First-principles data

Compound & Theory & Remark & Energy per atom to add monolayer 3 from the unstrained bulk metal [eV] \\
\hline
pseudomorphic Zr on bare cubic TaN(100) & r²SCAN+rVV10 & this method missed its lab check on wetting; includes a change of the substrate itself; a soft, vacancy-free slab, unlike the real crystal & -0.13 \\